Calculated properties

rVV10 gives Ta3VS6Se2 (space group P3m1) a calculated band gap of 0.0 eV. PET-OMat-S (machine-learned potential) predicts that Ag2Zn3Ga3 (space group R32) (remark: without LO-TO splitting) has a top optical phonon of 226 cm⁻¹. r²SCAN predicts that CoPtCu5 (space group R3m) ((0001) plane strained biaxially by +2.4%, remaining dimensions unchanged) (remark: doubtful) has an energy relative to the unstrained cell of 18.58 meV/atom. optPBE-vdW predicts that Ti3S3Se2Te (space group P3m1) (remark: doubtful: it includes the strain energy of another functional's geometry) has an energy of formation of -1.1 eV per atom. Experiment gives unstrained Zr5Ge3 (P63/mcm) a band gap of 0 eV (metallic, no gap). PBEsol gives Zr5Ge3 (space group P6_3/mcm) (+2% (0001) biaxial strain) a calculated band gap of 0.0 eV. r²SCAN+D3(BJ) predicts that VSn2S4Se2 (space group Cm) (ferromagnetic (001) planes stacked antiferromagnetically) has a largest spin moment on one atom of 1.177 μB and an energy relative to the ferromagnetic start of -1.10 meV per V atom. PET-OMat-S (machine-learned potential) predicts that CdBeSSe (space group R3m) has a volume of 22 Å³ per atom. PET-OMat-S (machine-learned potential) predicts that Cr2MoVN4 (space group P3m1) (ordered P3m1 structure with 4% unlike-atom pairs) has a shear modulus (Hill average) of 211.6 GPa, a Young's modulus (Hill average) of 512.5 GPa, a highest zone-centre vibration of the computed cell of 642.8 cm⁻¹, an energy relative to the P-6m2 order with 18% unlike pairs of 9.276 meV/atom, a Poisson's ratio (Hill average) of 0.211 and a longitudinal speed of sound in a polycrystal of 8.964 km/s. optPBE-vdW predicts that ordered Si0.5Ge0.5O2 (space group I-4) has a calculated band gap of 4.8 eV. HSE06 predicts that ZrTiV3Co (space group R3m) has a calculated band gap of 0.0 eV. r²SCAN gives Sc4Ir2Tl (space group R-3m) a density of states within about 0.2 eV of the Fermi level of 0.482 states/eV per atom. PBEsol predicts that CsVCl6 (space group F-43m) has an energy of formation of -1.3 eV per atom.